formula; space group; case; theory; shear modulus [GPa]; Young's modulus [GPa]
ordered Hg0.5Cd0.5Se; No. 122; -; r²SCAN+rVV10; 14; 37
Ba3Co2Si2F4; No. 139; treated as non-magnetic; r2SCAN; 29; 77
Bi2CdO6; No. 162; -; r²SCAN+rVV10; 41; 110
Y3BiO4Cl4; No. 160; -; r²SCAN+rVV10; 21; 53
Mo2IrB2; No. 58; -; PBE; 145; 375
Al2Se3; Cc; -; r2SCAN; 23; 56
Lu2S3; No. 62; -; PBE; 43; 110
TlAuS; Pmma; -; r²SCAN+rVV10; 5; 16